First-principles data

Crystal & Symmetry & Case & Functional & Remark & Result \\
\hline
amorphous mixed oxide of indium, gallium and zinc in the atomic proportions 3:1:1 & - & Ga atom (bonded to 4 O; 2.93 Å from the defect) at an O vacancy holding two H (charge +2; as one H on metal and a hydroxyl; the missing O was bonded to 2 In and 2 Zn; nearest metals In at 2.0 Å, Zn at 2.2 Å, In at 2.4 Å, Zn at 2.7 Å and Zn at 3.1 Å) & r2SCAN & such values missed their lab check; a learned potential made the glass & ⁷¹Ga quadrupole coupling C_Q (eQV_zz/h) 22.1 MHz; quadrupolar asymmetry 0.80 \\
monoclinic hafnium oxide & P21/c & aluminum atom occupying a hafnium lattice site, charge 0, spin 1/2, about C1 symmetry, nucleus: O with 3 Hf at 2.03 to 2.16 Å, 2.94 Å from the atom with the most spin & r2SCAN on HSE06 geometries & a lower, rearranged state exists & ¹⁷O quadrupole coupling constant -0.99 MHz; net unpaired spin inside the atomic Voronoi polyhedron 0.031 electrons \\
bare Ru(0001) surface & - & bis(ethylcyclopentadienyl)ruthenium adsorbed on a full inhibitor layer of trimethylamine (bound by NMe3 → C3H8N* + ½ H2; 3.2 per nm²), 1.57 nm² slab cell, gas phase at 10 Pa & transition-state theory on rev-vdW-DF2//r2SCAN+rVV10 & not checked against measurements; with estimated vibrations & log10(equilibrium coverage) of the molecularly adsorbed species at 250 °C, as a fraction of sites and with reactions neglected -8.6 \\
bond-breaking step that turns adsorbed SiClF into adsorbed SiCl plus fluorine adatom on Co/Si-terminated CoSi(100) & - & - & rev-vdW-DF2 & - & F-Si separation at the saddle point for the dissociating bond 2.09 Å; imaginary frequency of the transition state (magnitude, rigid slab) 123 cm-1; net charge on the adsorbate at the saddle point (Bader partitioning) -0.42 e; ZPE correction to the forward barrier -0.02 eV \\
CoSi2 & Fm-3m & free-standing 1.84 nm thick (111) film, 18 atomic layers, both faces Si-terminated and cut 0.77 Å above the next Co layer, 300 K, current along [1-21] & PBEsol on rescaled r2SCAN geometries & not checked against measurements & ballistic conductance per unit width at E − E_F = -0.2 eV 19.3 G₀/nm; ballistic conductance per unit width at E − E_F = -0.1 eV 19.7 G₀/nm; ballistic conductance per unit width at E − E_F = +0.1 eV 17.9 G₀/nm; ballistic conductance per unit width at E − E_F = +0.2 eV 15.0 G₀/nm \\
gas-phase dissociative ionization e⁻ + BH2(NHMe) → BH2⁺ + NHMe + 2 e⁻ & - & - & r2SCAN-D4//ωB97X-D3(BJ) & not checked against measurements & reaction threshold energy from thermochemistry at 0 K 14.10 eV \\
bare Cu(111) surface & - & RuO4 adsorbed on a full inhibitor layer of butanethiol (bound by BuSH → C4H9S* + ½ H2; 6.1 per nm²), less one molecule per cell,, surface cell area 1.48 nm² & r2SCAN+rVV10 & - & closest O···Cu contact, O of the molecule to Cu of the surface 1.92 Å; vertical distance of the precursor's Ru above the undisturbed layer's highest heavy atom -4.3 Å; Bader net charge of the adsorbate -1.47 e \\
gas-phase ligand exchange MoH2Cp2 + AlI3 → MoHCp2I + AlHI2 & - & - & PBE0-D3(BJ)//ωB97X-D3(BJ) & not checked against measurements & enthalpy of reaction at 298 K 52.1 kJ mol⁻¹ \\
amorphous-phase HfAl2O5 & - & reaction Al-O + NH3 → Al-NH2 + H-O of one molecule with one Al-O bond, bond selected as typical, Al–O distance 1.82 Å, first shell of 5 O for the attacked Al and 3 Al for the leaving O, Al–O–Al angles involving the bond 98°, 132° & PBE0-D3(BJ) on r2SCAN+rVV10 geometries & barely checked against measurements; a learned potential made the glass; other bonds change too; probably about 0.2 eV too low, to judge by coupled cluster on molecules; the search is unsure in glasses with a metal; the attacked bond doesn't fully break & energy of the transition state with respect to the separated reactants (free molecule and glass) 2.77 eV \\
4H-silicon carbide & - & nitrogen atom occupying a carbon lattice site complexed with a silicon vacancy, 4H polytype, charge -1, spin 1, on the hexagonal site of C and the quasi-cubic site of Si, about Cs symmetry, nucleus: Si with 4 C at 1.82 to 1.92 Å, 3.67 Å from the atom with the most spin & PBEsol on HSE06 geometries & the isotropic part lacks core polarization & isotropic hyperfine constant a(²⁹Si) 8.67 MHz; axial component b of the ²⁹Si hyperfine tensor (A∥ = a + 2b) 0.04 MHz \\
rhodium (Rh) & Fm-3m & - & PBEsol + non-self-consistent spin-orbit coupling on rescaled r2SCAN geometries & not checked against measurements & bulk ballistic conductance per unit area along [001] at room temperature 2.35 ×10¹⁵ S/m² \\
gas-phase dissociative ionization e⁻ + WO2(NMe2) → WO(NMe2) + O⁺ + 2 e⁻ & - & - & r2SCAN-D4//ωB97X-D3(BJ) & not checked against measurements & reaction threshold energy from thermochemistry at 0 K 21.40 eV \\
amorphous indium zinc oxide with an atomic In:Zn ratio of 1:3 & - & O atom (neighbours In at 2.06 Å (which has 6 O), In at 2.07 Å (4 O), In at 2.25 Å (6 O); 2.73 Å from the defect) at an O vacancy (charge +1; the missing O was bonded to 1 In and 3 Zn; nearest metals In at 1.9 Å, Zn at 2.2 Å, Zn at 2.5 Å, Zn at 2.5 Å and In at 3.3 Å) & HSE06 on r2SCAN geometries & a learned potential made the glass; it may ionize in a larger cell; this form is never the stable one in HSE06 & local s spin magnetization inside the PAW sphere 0.009 electrons; l = 1 projected spin population in the atom's PAW augmentation sphere 0.046 electrons \\
the gas-phase ion-pair formation e⁻ + Ti(SH)2 → Ti(SH)⁺ + SH⁻ + e⁻ & - & - & ωB97M-V//ωB97X-D3(BJ) & not checked against measurements & reaction threshold energy from thermochemistry at 0 K 8.08 eV \\
Cu4 Nb5 Si4 & I4/m & structure optimized with r2SCAN & HSE06 + Boltzmann transport with a constant mean free path & not checked against measurements & orbital magnetoresistance with the field perpendicular to the current (three-axis average, field × mean free path = 100 T nm) 2.7 %; orbital magnetoresistance with the field perpendicular to the current (three-axis average, field × mean free path = 1000 T nm) 57 %; ordinary (orbital) longitudinal magnetoresistance averaged over three axes at a field–mean-free-path product of 100 T nm 1.5 %; ordinary (orbital) longitudinal magnetoresistance averaged over three axes at a field–mean-free-path product of 1000 T nm 28 % \\
isolated Si adatom on I4/mmm-phase Pt2Si(101) with Pt surface termination & - & without reconstruction, thermodynamically most stable termination & r2SCAN & not checked against measurements; this ideal face wouldn't be stable in equilibrium & attempt frequency ν_0 (Vineyard) across [010] 3.4 THz; magnitude of the imaginary frequency at the saddle point, across [010] 2.3 THz \\
gaseous SnClBr3 & - & name: tribromochlorotin & ωB97X-D3(BJ) & - & Hirshfeld atomic charge of Sn 0.47 e; Hirshfeld atomic charge of Cl -0.15 e; net charge on each Br atom from Hirshfeld population analysis -0.10 e \\
gas-phase abstraction Ni(tmeda)Cl2 + H → Ni(CH3N(CH3)CH2CHN(CH3)CH3)Cl2 + H2 & - & tmeda: tetramethylethylenediamine & transition-state theory with Eckart tunneling on r2SCAN-D4//ωB97X-D3(BJ) & not checked against measurements; spin-contaminated & log10 of the bimolecular rate constant in cm³/(molecule·s) at 100 °C (high-pressure limit) -11.6; log10 of the bimolecular rate constant in cm³/(molecule·s) at 200 °C (high-pressure limit) -11.3; log10 of the bimolecular rate constant in cm³/(molecule·s) at 300 °C (high-pressure limit) -11.0; log10 of the bimolecular rate constant in cm³/(molecule·s) at 400 °C (high-pressure limit) -10.8 \\
polar o-ZrO2 with 6.25% of the cations replaced by Sn & - & 0 GPa, one Zr30Sn2O64 quasirandom supercell, lowest of the unconstrained ferroelectric switching paths found, 32 formula units & r2SCAN & not checked against measurements; the saddle is unconfirmed & ΔE_sw (switching barrier) 32.4 meV per formula unit \\
a-SiO2 with 4.1 surface OH sites per nm² & - & band of the O-H stretch of OH bonded to Si (2 modes per cell) at the reacting site before the step O-H* + SiH2I2 → O-SiH2I* + HI, 1.5 nm² surface cell & r2SCAN+rVV10 & such values missed their lab check in r2SCAN+rVV10; one small patch, and a learned potential made the glass & lowest harmonic frequency in the band 3831 cm-1; ω_harm (highest mode of the band) 3861 cm-1; vibrational wavenumber (harmonic, probing field normal to the surface) 3859 cm-1; infrared absorption wavenumber (harmonic approx., in-plane field) 3835 cm-1 \\
reaction acac* → CH3C(O)CC(CH3)O* + H* on Ru/Si-terminated CsCl-type RuSi(110) & - & acac: acetylacetonate & rev-vdW-DF2 & this method missed its lab check & forward barrier E_a,fwd, referenced to the adsorbed reactant 0.59 eV \\
polar orthorhombic ZrO2 (space group 29) with cation-site Ca at 3.12% and compensating O vacancies on 1.56% of the O sublattice & - & ε = -3% (biaxial), (001) film, Zr31CaO63 SQS supercell, uniform P reversal, oxygen moving across the cation planes via a Pbcm structure & r2SCAN+rVV10 & this method missed its lab check; real films switch at far lower fields & theoretical intrinsic coercivity from the steepest slope of the polarization-reversal path, forward 15.5 MV/cm; backward-switching intrinsic E_c, from the steepest gradient of the energy–polarization path 16.5 MV/cm \\
SiCl4* on Si-terminated NiSi2(111) & - & - & optB88-vdW//rev-vdW-DF2 & the same calculation in rev-vdW-DF2 missed its lab check on binding energies & harmonic Gibbs free energy of adsorption at 10 Pa and 200 °C 0.66 eV; harmonic Gibbs free energy of adsorption at 10 Pa and 300 °C 0.89 eV; harmonic Gibbs free energy of adsorption at 10 Pa and 400 °C 1.12 eV \\
rock-salt ZnO doped with 16.7 at.% Cd (cation basis) & - & 0 GPa, Zn40Cd8O48 quasirandom supercell, single configuration & r2SCAN+rVV10 & not checked against measurements & a-axis length 4.336 Å \\
Mo(NH)F3* on the Mo/N-terminated β-Mo2N(001) surface & - & - & rev-vdW-DF2 & - & shortest molybdenum-molybdenum bond from adsorbate to surface 2.77 Å; nearest surface Mo distance from adsorbate F 2.11 Å; nearest surface Mo distance from adsorbate N 2.04 Å; d_max(Mo-F) within the adsorbate 2.06 Å; d(Mo–N) in the adsorbate 1.86 Å; d(N–H) in the adsorbate 1.02 Å \\
monoclinic (P21/c) Hf0.5Zr0.5O2 with Ga on 12.5% of the cation sites and compensating vacancies on 3.12% of the O sites & - & clamped to the polar phase's (001) plane at 0% biaxial strain, in its own lowest orientation, one quasi-random Hf14Zr14Ga4O62 cell & HSE06 on r2SCAN+rVV10 geometries & not checked against measurements & theoretical electronic band gap (counting any defect levels) 5.32 eV \\
gas-phase ion-pair formation e⁻ + Zr(OMe)3(SMe) → Zr(OMe)2(SMe)⁺ + OCH3⁻ + e⁻ & - & - & PBE0-D3(BJ)//ωB97X-D3(BJ) & not checked against measurements & reaction threshold energy from thermochemistry at 0 K 9.34 eV \\
TiN(100) (clean surface) & - & bis(ethylcyclopentadienyl)ruthenium adsorbed on a full inhibitor layer of 1,3-dimethylimidazol-2-ylidene (bound by IMe → C5H7N2* + ½ H2; 3.4 per nm²), less one molecule per cell,, surface cell area 1.78 nm² & r2SCAN+rVV10 & not checked against measurements & ΔE_ads for the molecularly adsorbed state (negative = stable) -0.98 eV \\
InGaZnO4 with an amorphous structure & - & O atom (bonded to 2 In and 1 Zn; to 2 In, 1 Ga and 1 Zn without the defect; 3.66 Å from the defect) at interstitial H (charge -1; as a hydroxyl; nearest metals Ga at 2.4 Å, In at 2.6 Å, Ga at 2.7 Å, Zn at 2.8 Å and In at 3.3 Å) & r2SCAN & such values missed their lab check; a learned potential made the glass; it may ionize in a larger cell; metals trap two of the electrons, and in HSE06 such forms are almost never as stable as charge +1 & oxygen-17 quadrupolar coupling C_Q 4.36 MHz; quadrupolar asymmetry 0.55 \\
near-interfacial V_O defect containing 2 added H atoms, a-Al2O3 on a-InGa3Zn2O8 & - & d_int = 2.6 Å (in a-InGa3Zn2O8, from interface #1) & TASK & one site in one model; shallow levels aren't counted; the passivant doesn't stay bonded at the defect; includes a wider rearrangement of the stack; its depth differs with its charge & preferred charge state for a Fermi level at the valence band top of amorphous InGa3Zn2O8 4 e; q(E_F = E_CBM), a-InGa3Zn2O8 2 e \\
HCl + Sc(OH)2(NHSc(OH)2(H2O))(H2O) → Sc(OH)2(NH2)(H2O) + ScCl(OH)2(H2O) in aqueous solution & - & undissociated species, c = 1 mol/L, pure H2O as implicit solvent only & ωB97M-V/C-PCM//B3LYP-D4 & checked against only a few measurements & free-energy change ΔG from reactants to products at 25 °C -115.3 kJ mol⁻¹ \\
amorphous mixed oxide of indium, gallium and zinc in the atomic proportions 4:2:3 & - & Zn atom (bonded to 5 O; 3.13 Å from the defect) at interstitial H (charge +1; as a hydroxyl; nearest metals Ga at 2.5 Å, In at 2.5 Å, In at 2.6 Å, Ga at 2.7 Å and In at 2.8 Å) & LAK on r2SCAN geometries & such values missed their lab check; a learned potential made the glass & C_Q(⁶⁷Zn) -18.6 MHz \\